Computed values

Calculations on the neutral tellurium vacancy (next to 5 Pb and 1 Sn) in Pb4SnSe2Te3 in Cm, #8 (30 atoms/cell) with r²SCAN yield a mean radial shift ⟨Δr⟩ of the defect's first neighbours (negative if inward) of -0.122 angstrom and a largest atomic shift in the host crystal of 0.371 angstrom.
With HSEsol, we obtain for MgInBi in Pnma a density of states within about 0.4 eV of the Fermi energy of 0.193 states/eV per atom.
Calculations on the neutral cobalt vacancy (next to 4 Ga and 4 Zn) in Co4ZnGa3 in P4/mmm, #123 (relative to the pure elements, supercell of 32 atoms) with r²SCAN (remark: doubtful: it includes the strain energy of another functional's geometry) yield an E_form of 0.18 eV.
Calculations on CdC2O4 in P21/c, #14 with HSEsol yield a computed maximum bandgap in the neighbourhood of the Fermi energy of 5.173 eV and a computed energy gap between occupied and unoccupied states of 5.173 eV.
Calculations on aluminum-site gallium (site 2 of 4) in Hf3NbAl8 in Cm, #8 (1 of 24 replaced) with r²SCAN+SOC yield a density of states within about 0.4 eV of the Fermi energy of 0.382 states/eV per atom.
With DFT-LDA, we obtain for a film, in (100) orientation, of IrB (ca. 8 Å thick) a work function of 5.46 eV.
Calculations on FeNi4Al in C2/m with GGA-PBEsol yield a density of states within about 0.2 eV of the Fermi energy of 0.842 states/eV per atom, a spin polarization near EF of -31.91 %, a G_VRH of 86.17 GPa, a VRH-averaged elastic modulus E of 226.0 GPa, a max. atomic spin moment ms of 2.573 μB and an isotropic Poisson ratio (VRH) of 0.311.
Calculations on LaFeCoB2 in I-4m2 with r²SCAN+rVV10 (remark: doubtful: the average over energy may be far from the value at the Fermi level itself, and can even change the other way) yield a density of states within about 0.4 eV of the Fermi energy of 0.553 states/eV per atom.